First-principles data

With DFT (r2SCAN), we obtain for Na$_{2}$GaBSe$_{4}$ (No. 82) a principal component of the electric field gradient at the gallium site of 3.49 ×10²¹ V/m², a (V$_{xx}$ − V$_{yy}$)/V$_{zz}$ at the Ga site of 0.00, a magnitude of e²qQ/h at the Ga site of 14.4 MHz, a Ga NQR frequency ν$_{NQR}$ (highest line) of 7.21 MHz, a principal component of the electric field gradient at the boron site of 0.20 ×10²¹ V/m² and a (V$_{xx}$ − V$_{yy}$)/V$_{zz}$ at the B site of 0.00.